Computed values

With scalar-relativistic r²SCAN, we obtain for an isolated neutral Ti–Tl atom pair (lowest electronic state found, spin-unrestricted) a mean-square total spin ⟨S²⟩ at a distance of 0.3 Å of 0.75, a mean-square total spin ⟨S²⟩ at a distance of 0.35 Å of 0.76, a mean-square total spin ⟨S²⟩ at a distance of 0.4 Å of 0.76, a mean-square total spin ⟨S²⟩ at a distance of 0.45 Å of 3.76, a mean-square total spin ⟨S²⟩ at a distance of 0.5 Å of 3.76 and a mean-square total spin ⟨S²⟩ at a distance of 0.6 Å of 0.78.
With r²SCAN, we obtain for C on O's site next to Mg on Hf's site in HfZrO4 (space group Pc) (polar orthorhombic phase, Hf and Zr in alternate (001) planes, charge +2, on the O site with 2 Hf at 2.04 to 2.13 Å and 1 Zr at 2.17 Å) a q_Bader(O) for one atom 4.1 Å from the defect center of -1.35 e, a q_Bader(O) for one atom 4.9 Å from the defect center of -1.32 e, a q_Bader(O) for one atom 5.1 Å from the defect center of -1.33 e and a q_Bader(O) for one atom 5.7 Å from the defect center of -1.33 e.
Calculations on the (Hᵢ + Zr(Hf)) complex in baddeleyite-type hafnium oxide (net spin 1 μB at charge 0 and 0 μB at charge -1, in a metastable form at charge -1) with DD-r²SCAN (remark: one charge is never the lowest (negative U)) yield an ε(-/0) − E_v of 6.13 eV and an E_c − ε(-/0) of 0.45 eV.
Calculations on gaseous TiCl3(SMe) (name: trichloro(methanethiolato)titanium) with ωB97X-D3(BJ) yield a ZPVE of 1.196 eV.
With transition-state theory on rev-vdW-DF2//r²SCAN+rVV10, we obtain for the reaction [C2H2N3]* + Ru(tmm)(CO)3 → [C2H2N3]Ru(tmm)(CO)2* + CO (Ru(tmm)(CO)3 = tricarbonyl(trimethylenemethane)ruthenium) at a full inhibitor layer of 1,2,4-triazole (bound by triazole + OH* → C2H2N3* + H2O; 3.4 per nm²), less one molecule per cell, on amorphous SiO₂ with 4.1 OH/nm² (1.45 nm² cell, gas at 10 Pa) (remark: not checked against measurements; from a constrained structure, not a true saddle; one patch of a glass that a learned potential made; the slab has a lower form; with estimated vibrations) an Arrhenius activation energy of the reaction from the adsorbed state at 250 °C of 1.90 eV, a lg(k/s⁻¹) for the reaction starting from the adsorbed state, 250 °C of -5.5, a log10 of the back-reaction rate constant in s⁻¹ at 250 °C of 4.7 and a log10 of the reaction probability per impingement at T = 250 °C of -18.3.
Calculations on the aqueous cleavage of the Ge-O bond of Ge(OH)2F-OSiH3 (a cluster model of SiGe's oxide) by acid hydrolysis with H3O⁺ (3 further explicit waters, etchant at 1 mol/L, associative path) with r²SCAN-D4/SMD//B3LYP-D4 (remark: this method missed its lab check; the change with temperature is unreliable; probably too high, as the hydronium must stay beside the bond) yield a log10 of the Eyring rate constant per bond (s⁻¹) at 80 °C and 1 M etchant of 4.0 and a log10 of the Eyring rate constant per bond (s⁻¹) at 160 °C and 1 M etchant of 3.7.
Calculations on gas-phase dissociative attachment (e + W(OH)₂ → OH + W(OH)⁻) with ωB97M-V//ωB97X-D3(BJ) (remark: not checked against measurements; a ground state's spin is unsure) yield a thermochemical onset at 0 K of 4.61 eV.
With harmonic transition-state theory on RPBE//rev-vdW-DF2, we obtain for N loss from TiNI₃* to give TiI₃* and N* on N/Ti-terminated TiN(100) a log10 of the forward rate constant in s⁻¹ at 200 °C of -18.5, a log10 of the forward rate constant in s⁻¹ at 300 °C of -12.9, a log10 of the forward rate constant in s⁻¹ at 400 °C of -8.9 and a base-10 logarithm of the per-site reverse rate constant in s⁻¹ at 300 °C and unit coverages of 8.2.
With HSE06 on r²SCAN geometries, we obtain for an In atom (with a share of the trapped electrons; neighbours O at 2.06, 2.11, 2.22 and 2.36 Å; nearest metal In at 2.72 Å; 3.79 Å from the defect) at interstitial H (charge -1; as a hydroxyl; nearest metals Zn at 2.4 Å, Ga at 2.5 Å, Zn at 3.0 Å, In at 3.2 Å and Ga at 3.3 Å) in amorphous In-Ga-Zn oxide (In:Ga:Zn = 4:2:3) (remark: such values missed their lab check, which had only other elements; a learned potential made the glass; it may ionize in a larger cell; metals trap two of the electrons, and in HSE06 such forms are almost never as stable as charge +1; includes a lasting rearrangement of the glass) a ¹¹⁵In NQCC (C_Q) of -227 MHz and an asymmetry parameter of the nuclear quadrupole interaction of 0.77.
With optB88-vdW//r²SCAN+rVV10, we obtain for the reaction O-H* + RuCp2 → O-Ru(C5H5)* + CpH (RuCp2 = bis(cyclopentadienyl)ruthenium) on amorphous Ta₂O₅ with 4.7 OH/nm² (1.27 nm² cell) (remark: r2SCAN+rVV10 missed its lab check on barriers; one patch of a glass that a learned potential made; the slab has a lower form) an activation barrier from the adsorbed state of 1.22 eV and a ΔE‡ relative to the separated reactants of 0.01 eV.
With rev-vdW-DF2, we obtain for a 3-atom Cu cluster on Si(100)-(2×1), with one NH2 and one H on each dimer, and every NH2 on the same side of the row (lowest form found, unreacted with the surface) (remark: the same calculation in r2SCAN+rVV10 missed its lab check; may include a change of the surface itself; an atom lies within the surface; rests on an intact structure that is metastable against reacting with the surface; the flat form may be barely stable, or a saddle) a ΔE per atom relative to bulk metal of 1.10 eV and an energy released per atom on forming the adsorbed cluster from free gas-phase atoms (positive if exothermic) of 2.49 eV.
Calculations on a Mg atom (in C5H5Mg; bonded to 5 C, and to 3 Cu of the surface) of reacted MgCp2 (split into C5H5Mg (on Cu) and C5H5 (on Cu)) on Cu(111) (clean surface) (coverage 1.14 per nm²) with r²SCAN on r²SCAN+rVV10 geometries (remark: other products may be lower) yield a ground-state Bader charge of Mg of 1.53 e, a Q_Bader of Mg (final state, incl. core-hole charge) of 1.23 e and a ΔN_Bader of the adsorbate (core-hole state minus ground state, overestimates charge transfer) of 1.24.
With transition-state theory on r²SCAN+rVV10, we obtain for the reaction Mo(NtBu)2(NMe2)2 → Mo(NtBu)(NMe2)2* + NtBu* (Mo(NtBu)2(NMe2)2 = bis(tert-butylimido)bis(dimethylamido)molybdenum) at a full inhibitor layer of acetylacetone (enol) (bound by Hacac → C5H7O2* + ½ H2; 2.7 per nm²), less one molecule per cell, on bare W(110) (1.48 nm² cell, gas at 10 Pa) (remark: not checked against measurements; the inhibitors move aside, over an unknown barrier; with estimated vibrations) a log10 of the prefactor of the reaction from the adsorbed state in s⁻¹ at 250 °C of 13.0 and a lg(k/s⁻¹) for the reaction starting from the adsorbed state, 250 °C of -2.8.
Calculations on the reaction Si-O + NH3 → Si-NH2 + H-O of one molecule with one Si-O bond in BPSG with an atomic ratio B:P:Si = 3:2:14 (modeled as Si₂₈B₆P₄O₇₅) (at one 1.65 Å bond picked for a low product, with the attacked Si bonded to 4 O, and the leaving O to 1 P and 1 Si at an angle of 137° to the bond) with transition-state theory on r²SCAN+rVV10 (remark: not checked against measurements; the glass is a bond-switching model; may be several orders of magnitude too high; rough, as the saddle's unstable mode wasn't resolved; no tunnelling or back reaction) yield a log10(k/s⁻¹) at 25 °C, with the molecule already next to the bond of -2.3 and a log10 of the reaction rate per bond in s⁻¹ at 25 °C, in equilibrium with the gas at 1 bar of -7.6.
With HSE06 on r²SCAN geometries, we obtain for an O atom (bonded to 1 In, 1 Ga and 1 Zn; 3.07 Å from the defect) at an O vacancy holding two H (charge 0; as two H on metals; the missing O was bonded to 2 In and 2 Zn; nearest metals In at 1.9 Å, In at 2.2 Å, Zn at 2.3 Å, Zn at 2.3 Å and Ga at 3.4 Å) in InGaZnO₄ (amorphous, low density, 5.24 g/cm³) (remark: such values missed their lab check; a learned potential made the glass) a ¹⁷O quadrupole coupling constant (C_Q) of -4.84 MHz.
Calculations on Ir(cyclo[C(CH₂)CHCHCHCH]) adsorbed at the (111) face of Ir with rev-vdW-DF2 yield a q_Bader(ads) of 0.15 e, an adsorption-induced work function shift Δφ for a surface area of 1.03 nm² per adsorbate of -1.39 eV and a highest harmonic wavenumber of the adsorbate of 3159 1/cm.
With r²SCAN+rVV10, we obtain for a surface Mo atom (bonded to 10 Mo, and to C of the adsorbate; 0.1 Å above the adsorbate-free surface's top heavy atom; one of 2 alike) beside intact adsorbed C2H4 on Mo(110) (clean surface) (coverage 0.89 per nm²) (remark: at best metastable, as a reacted form is lower) a shortest Mo–Mo bond of 2.65 Å, a Mo-Mo bond length (max) of 3.18 Å and a Mo(surface)-C(adsorbate) bond distance of 2.47 Å.
With ωB97M-V//ωB97X-D3(BJ), we obtain for gaseous Ti(OMe) (name: methoxotitanium) (remark: not checked against measurements; a ground state's spin is unsure) a vertical ionisation energy (VIE) of 6.19 eV, an adiabatic ionization energy of 6.04 eV, a VEA of 0.69 eV and an adiabatic electron affinity of 0.77 eV.
With HSE06 (partly with r²SCAN force constants) + T-matrix, we obtain for Mo(B) in zincblende boron phosphide (charge -1) (remark: not checked against measurements; from a small supercell, whose images affect the defect strongly) a phonon frequency at the scattering resonance of 3.9 THz.
Calculations on polar orthorhombic (Pca21) HfO2 with Cd on 6.25% of the cation sites and compensating vacancies on 3.12% of the O sites (stress-free, one quasi-random Hf30Cd2O62 cell, uniform polarization reversal with the polar and spacer layers swapping roles) with LDA (remark: not checked against measurements) yield a polarization switching barrier of 70.9 meV per formula unit, a ΔE between final and initial polarization states, E_final − E_initial, with dopants kept on their original sites of 42.8 meV per formula unit and a spontaneous polarization P_s (half the switched charge along c) of 51.5 μC/cm2.
With r²SCAN on PBEsol geometries, we obtain for carbon atoms randomly occupying silicon lattice sites in tungsten disilicide (space group I4/mmm) (12.2 per 100 lattice sites, or 18% of the Si sites) (remark: the lattice partly rebuilt itself on relaxing; a cell changed shape, which a film might not allow; some light atoms bonded to each other) a density of states at the Fermi level of 0.27 states/(eV atom).
With harmonic transition-state theory on r²SCAN+rVV10//rev-vdW-DF2, we obtain for the reaction Co(Cp)* → Co* + (Cp)* on Si-terminated CoSi2(111) (remark: the same calculation in rev-vdW-DF2 missed its lab check on barriers) a log10 of the forward rate constant in s⁻¹ at 200 °C of -2.3, a log10 of the forward rate constant in s⁻¹ at 300 °C of 0.4, a log10 of the forward rate constant in s⁻¹ at 400 °C of 2.2 and a base-10 logarithm of the per-site reverse rate constant in s⁻¹ at 300 °C and unit coverages of 8.5.
Calculations on an unsupported 2-cation-layer (001) slab cleaved from ferroelectric o-ZrO₂ (Pca21) (polar axis c, with 2 H2O taken up on each face and 1 × (H⁺ taken off on the positive face and H⁺ added on the negative face) per 27 Å² cell) with r²SCAN+rVV10 (remark: not checked against measurements) yield a mean d(M–O_2c) at the P⁺ surface of 2.02 Å, an average Bader charge of 2-fold coordinated O on the positive polar surface of -1.29 e, an average M–OH distance for OH bridging 2 metal centers on the P+ side of 2.18 Å and a mean atoms-in-molecules (AIM) charge of OH shared by 2 cations on the positively poled face of -0.68 e.
With scalar-relativistic Hartree-Fock, we obtain for an isolated neutral Si–Fe atom pair (lowest electronic state found, classical scattering by the repulsive part of the potential, by centre-of-mass energy) (remark: not checked against measurements) a diffusion cross-section Q⁽¹⁾ at E = 100 eV of 2.99 Å², a diffusion cross-section Q⁽¹⁾ at E = 300 eV of 1.76 Å², a diffusion cross-section Q⁽¹⁾ at E = 1000 eV of 0.845 Å² and a diffusion cross-section Q⁽¹⁾ at E = 3000 eV of 0.384 Å².